Compound; Space group; Case; Theory; Remark; Result
pristine Cu2O (111) facet; -; "C atom (in C3H7Cl2Si; bonded to 2 H, C and Si) of reacted Si(nPr)Cl3 (split into C3H7Cl2Si (on Cu and O) and Cl (on Cu)), at a coverage of 0.81/nm²"; PBEsol ΔSCF on r2SCAN+rVV10 geometries; "not checked against measurements; another termination may be more stable; the surface is metastable, as it has a lower form; includes a rearrangement of the slab; other products may be lower"; core-level C 1s binding-energy shift (relative to C bonded to 2 H, C and Si in gaseous Si(nPr)Cl3) -0.63 eV
clean (111) surface of iridium; -; C atom (bonded to 3 C) of intact adsorbed (1,5-cyclooctadiene)(ethylcyclopentadienyl)iridium, at a coverage of 0.63/nm²; PBEsol ΔSCF on r2SCAN+rVV10 geometries; "not checked against measurements; partly dissociated, with a bond stretched by over 18%; a charge-transfer final state, so the main line may lie higher"; core-level C 1s binding-energy shift (relative to C bonded to 3 C and Ir in gaseous Ir(EtCp)(cod), after adding the adsorbate-free surface's work function) -1.22 eV
clean amorphous InGaZnO4 surface; -; "C atom (in a molecule with no bond to the surface; bonded to 2 F and 2 C; one of 4 alike) of intact adsorbed octafluorocyclobutane, at a coverage of 0.86/nm²"; r2SCAN ΔSCF on r2SCAN+rVV10 geometries; "not checked against measurements; one small patch, and a learned potential made the glass"; "core-level C 1s binding-energy shift (relative to C bonded to 2 F and 2 C in gaseous C4F8) -0.71 eV; initial-state part of the C 1s shift (relative to C bonded to 2 F and 2 C in gaseous C4F8) 0.36 eV; final-state (screening) part of the C 1s shift (relative to C bonded to 2 F and 2 C in gaseous C4F8) -1.07 eV"
O/TiN(111) (1 ML in bulk-continuation N sites, 1/3 of the O present as OH); -; "C atom (in C2H5Zn; bonded to 2 H, C and Zn) of the adsorbed product of the step O-H* + ZnEt2 → O-ZnEt* + C2H6, at a coverage of 1.08/nm²"; RPBE ΔSCF on r2SCAN+rVV10 geometries; "not checked against measurements; an idealized termination; the product may have lower forms; the hole is probably overscreened in this small cell"; core-level C 1s binding-energy shift (relative to C bonded to 2 H, C and Zn in gaseous ZnEt2, after adding the adsorbate-free surface's work function) -1.45 eV
(101) face of alpha-cristobalite SiO2 carrying 4.9 hydroxyls per square nanometre as single silanols; -; "C atom (in C3H11AlNO3; bonded to 3 H and N; one of 3 alike) of the adsorbed product of the step O-AlH2(NMe3)* + O3 → O-AlH(NMe3)(OOOH)* (earlier: AlH3(NMe3) binds at O-H and loses H as H2), at a coverage of 0.61/nm²"; HSE06 ΔSCF on r2SCAN+rVV10 geometries; "not checked against measurements; the product may have lower forms"; core-level C 1s binding-energy shift (relative to C bonded to 3 H and N in gaseous AlH3(NMe3)) 0.15 eV
OH-terminated bixbyite In2O3(111) with a bridging OH density of 3.4 nm⁻²; -; "C atom (in CH4InO; bonded to 3 H and In) of the adsorbed product of the step O-InMe2* + H2O → O-InMe(OH)* + CH4 (earlier: InMe3 binds at O-H and loses Me as CH4), at a coverage of 0.56/nm²"; PBEsol ΔSCF on r2SCAN+rVV10 geometries; "not checked against measurements; the product may have lower forms"; E_B(C 1s) − E_B(C 1s, C bonded to 3 H and In in gas-phase InMe3) -0.66 eV
H-terminated Si0.5Ge0.5(100)-(2×1) (one H per dimer atom); -; "C atom (in C9H17N2Zr; bonded to 3 H and N; one of 4 alike) of the adsorbed product of the step Si-H* + ZrCp(NMe2)3 → Si-Zr(C5H5)(NMe2)2* + HNMe2, at a coverage of 0.82/nm²"; HSE06 ΔSCF on r2SCAN+rVV10 geometries; "not checked against measurements; one random arrangement of the alloy; the product may have lower forms"; XPS chemical shift of C 1s relative to carbon bonded to 3 H and N in gaseous cyclopentadienyl tris(dimethylamino)zirconium -0.36 eV
clean (111) surface of copper; -; "C atom (bonded to 2 H and 2 C; one of 2 alike) of intact adsorbed (di-sec-butylamino)silane, at a coverage of 1.14/nm²"; PBEsol ΔSCF on r2SCAN+rVV10 geometries; not checked against measurements; core-level C 1s binding-energy shift (relative to C bonded to 2 H and 2 C in gaseous SiH3(NsBu2), after adding the adsorbate-free surface's work function) -0.84 eV
Ge(100)-(2×1), with one H on each dimer atom; -; "C atom (in CH3; bonded to 3 H, and to Ge of the surface) of the adsorbed product of the step Ge-H* + AlMe2(OiPr) → Ge-Me* + AlHMe(OiPr), coverage 0.78 per nm²"; HSE06 ΔSCF on r2SCAN+rVV10 geometries; "not checked against measurements; the product may have lower forms"; C 1s core-level shift with respect to C bound to 3 H and Al in gaseous dimethylaluminum isopropoxide -0.96 eV
SiO2/4H-SiC (polar faces); -; "C atom (bonded to 1 B at 1.66 Å and 3 Si at 1.88 to 1.98 Å; bonded to the added B; 1.3 Å into the 4H-SiC from the interface at the Si face (0001) of 4H-SiC) at a Si dangling bond (backed by three C) with B in place of the Si (charge 0; 1.2 Å into the 4H-SiC from the interface at the Si face (0001) of 4H-SiC) in a stack"; r2SCAN ΔSCF on HSE06 geometries; "atoms' shifts narrowly missed their lab check; one small model of the interface"; C 1s binding energy shift with respect to the same atom without the defect 0.32 eV
gaseous methyl isocyanide (CNMe); -; C atom (bonded to 3 H and N), free molecule; all-electron r2SCAN ΔSCF on r2SCAN+rVV10 geometries; -; C 1s CLS relative to C coordinated to 4 H in an isolated CH4 molecule 2.54 eV
pristine In0.5Ga0.5As (110) facet; -; "C atom (bonded to 3 H and N; one of 4 alike) of intact adsorbed SiMe2(NMe2)2, at a coverage of 0.69/nm²"; PBEsol ΔSCF on r2SCAN+rVV10 geometries; "not checked against measurements; the alloy is an ordered stand-in"; ΔBE(C 1s) relative to C bonded to 3 H and 1 N in Me2Si(NMe2)2(g) -0.25 eV
Mo(110) surface with a 1/2 ML (2×1) oxygen overlayer in threefold sites; -; "C atom (in C12H30HfN3; bonded to 3 H and C; one of 6 alike) of reacted Hf(NEt2)4 (split into C12H30HfN3 (on O) and C4H10N (on Mo)), at a coverage of 0.55/nm²"; PBEsol ΔSCF on r2SCAN+rVV10 geometries; "not checked against measurements; other products may be lower"; core-level C 1s binding-energy shift (relative to C bonded to 3 H and C in gaseous Hf(NEt2)4, after adding the adsorbate-free surface's work function) -0.28 eV
amorphous HfO2 bearing 6.7 OH groups per square nanometer; -; "C atom (bonded to 3 H and Al; 0.3 Å below the adsorbate-free surface's top heavy atom) of intact adsorbed AlMe2(OiPr), at a coverage of 0.84/nm²"; PBEsol ΔSCF on r2SCAN+rVV10 geometries; "not checked against measurements; one small patch, and a learned potential made the glass"; core-level C 1s binding-energy shift (relative to C bonded to 3 H and Al in gaseous AlMe2(OiPr), 1.95 Å from its heavy neighbour) -2.39 eV
clean (101)-oriented anatase-type TiO2 surface; -; C atom (bonded to O and 2 C) of intact adsorbed acetone, at a coverage of 0.86/nm²; HSE06 ΔSCF on r2SCAN+rVV10 geometries; "not checked against measurements; less sure, as electrons probably drifted into a level that the hole pulls down"; core-level C 1s binding-energy shift (relative to C bonded to O and 2 C in gaseous acetone) 0.31 eV
clean silicon (111) surface with its 2×2 adatom–rest-atom reconstruction; -; "C atom (bonded to H and 2 C; C-C 1.36 to 1.49 Å) of intact adsorbed aniline, at a coverage of 0.65/nm²"; HSE06 ΔSCF on r2SCAN+rVV10 geometries; "not checked against measurements; the real surface's full reconstruction is left out"; core-level C 1s binding-energy shift (relative to C bonded to H and 2 C in gaseous aniline, 1.39 and 1.40 Å from its heavy neighbours) -1.58 eV
bare Rh(111); -; "C atom (in CH2; bonded to 2 H, and to 3 Rh of the surface) of the adsorbed product of the step Me* → CH2* + H* (earlier: Me is adsorbed alone), coverage 1.01 per nm²"; r2SCAN ΔSCF on r2SCAN+rVV10 geometries; "not checked against measurements; the product may have lower forms"; "shift in C 1s core ionisation energy (binding energy plus adsorbate-free surface work function) relative to carbon attached to 4 H in CH4 gas -2.08 eV; initial-state C 1s binding energy shift (vs. C bound to 4 H in gaseous CH4, work function of the adsorbate-free surface added) 2.80 eV; final-state (FS) term of the C 1s CLS (ref. C bound to 4 H in CH4 gas, adsorbate-free surface WF added) -4.88 eV"
hydroxylated α-Al2O3(0001), with 15.3 bridging OH per nm²; -; "C atom (in a molecule with no bond to the surface; bonded to 2 H, N and C; one of 4 alike) of intact adsorbed Hf(NEtMe)4, coverage 0.73 per nm²"; HSE06 ΔSCF on r2SCAN+rVV10 geometries; not checked against measurements; C 1s binding energy shift relative to C bonded to 2 H, N and C in gas-phase Hf(NEtMe)4 -0.73 eV
bare Ta(110); -; "C atom (in C4H12NSi; bonded to 3 H and Si, and to Ta of the surface) of reacted SiMe2(NMe2)2 (split into C4H12NSi (on Ta), C2H5N (on Ta) and H (on Ta)), coverage 0.81 per nm²"; r2SCAN ΔSCF on r2SCAN+rVV10 geometries; "not checked against measurements; other products may be lower"; "work-function-corrected C 1s BE shift (adsorbate-free surface Φ added) relative to C bonded to 3 H and Si in gas-phase Me2Si(NMe2)2 -0.66 eV; initial-state part of the C 1s shift (relative to C bonded to 3 H and Si in gaseous SiMe2(NMe2)2, after adding the adsorbate-free surface's work function) 2.08 eV; final-state (screening) part of the C 1s shift (relative to C bonded to 3 H and Si in gaseous SiMe2(NMe2)2, after adding the adsorbate-free surface's work function) -2.74 eV"
4H-SiC; No. 186; point defect Pt_i, 4H polytype, charge 0, atom: C with 4 Si at 1.78 to 2.12 Å and 1 Pt at 2.02 Å, 2.0 Å from the defect; r2SCAN ΔSCF; such values missed their lab check; "carbon 1s core-electron binding energy minus its value at the same site in the defect-free lattice 0.41 eV; C 1s XPS chemical shift vs. the mean of all carbon sites in the defect-free crystal 0.39 eV; initial-state C 1s binding-energy shift with respect to the corresponding site in the pristine crystal 0.75 eV; core-hole screening component of the carbon 1s XPS chemical shift vs. the same crystallographic site in the defect-free crystal -0.34 eV"
hydroxylated hexagonal La2O3(0001) (10.0 OH/nm²); -; "C atom (in C4H13N2OZr; bonded to 3 H and N; one of 4 alike) of the adsorbed product of the step O-Zr(NMe2)3* + H2O → O-Zr(NMe2)2(OH)* + HNMe2 (earlier: Zr(NMe2)4 binds at O-H and loses NMe2 as HNMe2), at a coverage of 0.83/nm²"; HSE06 ΔSCF on r2SCAN+rVV10 geometries; "not checked against measurements; one of several forms of this termination; the surface is metastable, as it has a lower form; the product may have lower forms; a little less sure, as it converged slowly"; C 1s core-level binding-energy shift relative to C bonded to 3 H and N in gaseous Zr(NMe2)4, averaged over 8 such atoms -1.74 eV
clean (0001) surface of cobalt; -; "C atom (in CH3Al; bonded to 3 H and Al) of reacted AlHMe2 (split into CH3Al (on Co), H (on Co) and CH3 (on Co)), at a coverage of 1.19/nm²"; r2SCAN ΔSCF on r2SCAN+rVV10 geometries; "not checked against measurements; other products may be lower; the hole is probably overscreened in this small cell"; "core-level C 1s binding-energy shift (relative to C bonded to 3 H and Al in gaseous AlHMe2, after adding the adsorbate-free surface's work function) -0.97 eV; final-state (screening) part of the C 1s shift (relative to C bonded to 3 H and Al in gaseous AlHMe2, after adding the adsorbate-free surface's work function) -2.07 eV"
bare Al(111); -; "C atom (in C5H5; bonded to H and 2 C; one of 4 alike) of the adsorbed product of the step RuCp2 → Ru(C5H5)* + C5H5*, coverage 0.91 per nm²"; PBEsol ΔSCF on r2SCAN+rVV10 geometries; "not checked against measurements; the product may have lower forms"; C 1s core-level shift relative to C bonded to H, 2 C and Ru in gas-phase RuCp2 (adsorbate-free surface's work function added) -1.87 eV
pristine GaN (10-10) facet; -; C atom (bonded to 3 H and C) of intact adsorbed Pt(MeCp)Me3, at a coverage of 1.01/nm²; PBEsol ΔSCF on r2SCAN+rVV10 geometries; "not checked against measurements; partly dissociated, with a bond stretched by over 18%; at best metastable, as a reacted form is lower"; core-level C 1s binding-energy shift (relative to C bonded to 3 H and C in gaseous Pt(MeCp)Me3) -0.77 eV